the gas-phase reaction InH2(NH2) → InH(NH2) + H was studied in ωB97M(2)//PBE0-D3(BJ) (remark: not checked against measurements), where its bond dissociation enthalpy at 298 K equals 303.7 kJ/mol. Within r²SCAN+rVV10, an unsupported 8-cation-layer HfO2 (011) slab cleaved from the monoclinic P21/c phase (with 2 × (O replaced by 2 F) on each face per 37 Å² cell) (remark: not checked against measurements) is found to have a percent change in the distance between cation planes 1 and 2 with respect to the bulk (counting inward from each surface and averaging the two) of 2.8 %, a percent change in the distance between cation planes 2 and 3 with respect to the bulk (counting inward from each surface and averaging the two) of -1.1 %, a percent change in the distance between cation planes 3 and 4 with respect to the bulk (counting inward from each surface and averaging the two) of 2.0 % and a percent change in the distance between cation planes 4 and 5 with respect to the bulk (counting inward from each surface and averaging the two) of -0.4 %. Within CCSD(T) with measured sublimation enthalpies and rev-vdW-DF2's formation energy of the solid, the reaction Ni(CH2CHCH2)Cp(g) + 1/3 Si3H8(g) → NiSi(s) + 8/5 CpH(g) + 23/15 H2(g) is found to have a change in enthalpy on reaction, ΔH, at 298 K of -1.22 eV. the reaction Pt(C2H4)(CO)2(g) + e⁻ → Pt(C2H4)(CO)⁺(g) + CO(g) + 2e⁻ was studied in r²SCAN-D4//ωB97X-D3(BJ) (remark: not checked against measurements), where its 0 K thermochemical threshold energy equals 10.15 eV.